Calculations on the LaGe/c-BN(110) metal-semiconductor junction with r2SCAN with HSE06 band edges (remark: this method failed its lab check) yield an electron barrier of 2.47 eV and a hole barrier of 3.31 eV.
Calculations on the Mo3Ge/c-BN(110) metal-semiconductor junction with r2SCAN with HSE06 band edges (remark: this method failed its lab check) yield an electron barrier of 3.20 eV and a hole barrier of 2.59 eV.
Calculations on Ag(001) on GaPO4(01−12) (berlinite structure) with r2SCAN+rVV10 with HSE06 band edges yield an electron barrier of 2.35 eV.
Calculations on the AlN(11−20)–Cr(110) interface with r2SCAN+rVV10 with HSE06 band edges yield an electron barrier of 2.64 eV.
Calculations on the PtSb/c-BN(110) metal-semiconductor junction with r2SCAN with HSE06 band edges (remark: this method failed its lab check) yield an electron barrier of 2.72 eV and a hole barrier of 3.06 eV.
Calculations on PdGa5 on Si(001) with r2SCAN with HSE06 band edges (remark: this method failed its lab check) yield an electron barrier of 0.60 eV and a hole barrier of 0.52 eV.
With r2SCAN+rVV10 with HSE06 band edges, we obtain for Al(001) on KBr(001) (rock salt structure) an electron barrier of 2.90 eV.
Calculations on P6/mmm TaB2(10-12) on I4/mmm Sr3Ti2O7(001) with r2SCAN+rVV10 with HSE06 band edges (remark: this method failed a lab check: a barrier's change between two metals on one substrate) yield an electron barrier of -0.10 eV and a hole barrier of 3.55 eV.
Calculations on the PtGa2/6H-SiC(0001) metal-semiconductor junction with r2SCAN with HSE06 band edges (remark: this method failed its lab check) yield an electron barrier of 1.35 eV and a hole barrier of 1.56 eV.
With r2SCAN with HSE06 band edges, we obtain for LaPt5 on Si(001) (remark: this method failed its lab check) an electron barrier of 0.65 eV and a hole barrier of 0.47 eV.
With r2SCAN with hybrid band edges, we obtain for a Lu0.7Si0.3O1.65/InGaAs2 gate stack (remark: a learned potential made the glass; this method failed its lab check) an electron barrier of 3.124 eV and a hole barrier of 2.944 eV.
Calculations on the HfB2/Cd2SeTe(001) metal-semiconductor junction with r2SCAN with HSE06 band edges (remark: this method failed a lab check: a barrier's change between two contacts on one III–V crystal; this method failed a lab check: a barrier's change between two nitrides or other such compounds on Si or Ge) yield an electron barrier of -0.06 eV and a hole barrier of 1.16 eV.